Calculated properties

According to r²SCAN, AgPdNb3 (space group I4mm) has a resistivity times mean free path along worst axis of 25.2 ×10⁻¹⁶ Ω m².

At the r²SCAN level, TaNbMo (space group Fmm2) shows a resistivity times mean free path along worst axis of 7.25 ×10⁻¹⁶ Ω m².

At the r²SCAN level, RuLa4Ca (space group P21/m) shows a resistivity times mean free path along worst axis of 34.5 ×10⁻¹⁶ Ω m² and a spin polarisation of current of -14 %.

At the r²SCAN level, Al2Ba3Ge4 (space group C2/m) shows a resistivity times mean free path along worst axis of 659 ×10⁻¹⁶ Ω m².

According to r²SCAN, Au6Cu2Mg (space group C2/m) has a resistivity times mean free path along worst axis of 13.6 ×10⁻¹⁶ Ω m².

At the r²SCAN level, Au2Mg2La3Si4 (space group Immm) shows a resistivity times mean free path along worst axis of 51.7 ×10⁻¹⁶ Ω m².

At the r²SCAN level, Bi2PdMg8 (space group C2/m) shows a resistivity times mean free path along worst axis of 52.3 ×10⁻¹⁶ Ω m².

According to r²SCAN, InAu6Ag3 (space group P21/m) has a resistivity times mean free path along worst axis of 13.3 ×10⁻¹⁶ Ω m².

At the r²SCAN level, Sc4Mg3Pt (space group P4/mmm) shows a resistivity times mean free path along worst axis of 19.5 ×10⁻¹⁶ Ω m².

According to r²SCAN, Pd5CaSrAs2 (space group P4/mmm) has a resistivity times mean free path along worst axis of 18.6 ×10⁻¹⁶ Ω m².

According to r²SCAN, NbTa5 (space group Cmmm) has a resistivity times mean free path along worst axis of 5.42 ×10⁻¹⁶ Ω m².

At the r²SCAN level, ordered Sr0.5Ca0.5Ir (space group Amm2) shows a resistivity times mean free path along worst axis of 32.6 ×10⁻¹⁶ Ω m².

According to r²SCAN, ZnBaSi (space group P63/mmc) has a resistivity times mean free path along worst axis of 129 ×10⁻¹⁶ Ω m².

At the r²SCAN level, PdRh2MgC (space group P4/mmm) shows a resistivity times mean free path along worst axis of 49.0 ×10⁻¹⁶ Ω m².

According to r²SCAN, Ag2Pd4La (space group I4/mmm) has a resistivity times mean free path along worst axis of 19.2 ×10⁻¹⁶ Ω m².

According to r²SCAN, Pt12Cu3Ga (space group P4/mmm) has a resistivity times mean free path along worst axis of 10.4 ×10⁻¹⁶ Ω m².

According to r²SCAN, Au2ScLa2 (space group P4/mbm) has a resistivity times mean free path along worst axis of 20.4 ×10⁻¹⁶ Ω m² and a spin polarisation of current of 2 %.

According to r²SCAN, Ga9Ir2Ba (space group P6/mmm) has a resistivity times mean free path along worst axis of 39.0 ×10⁻¹⁶ Ω m².

According to r²SCAN, CuNbTi2 (space group P4/mmm) has a resistivity times mean free path along worst axis of 13.2 ×10⁻¹⁶ Ω m².

According to r²SCAN, WCrIr6 (space group P4/mmm) has a resistivity times mean free path along worst axis of 9.40 ×10⁻¹⁶ Ω m² and a spin polarisation of current of 17 %.

At the r²SCAN level, Ta4AlC2 (space group Cmcm) shows a resistivity times mean free path along worst axis of 35.5 ×10⁻¹⁶ Ω m².

According to r²SCAN, Pt2IrNi9 (space group P4/mmm) has a resistivity times mean free path along worst axis of 9.19 ×10⁻¹⁶ Ω m² and a spin polarisation of current of 48 %.

At the r2SCAN+rVV10 level, PdAg3Br6Cl2 (space group C2/m) shows a resistivity times mean free path along worst axis of 96.7 ×10⁻¹⁶ Ω m².

At the r2SCAN+rVV10 level, BiCa (space group P4/mmm) shows a resistivity times mean free path along worst axis of 90.4 ×10⁻¹⁶ Ω m².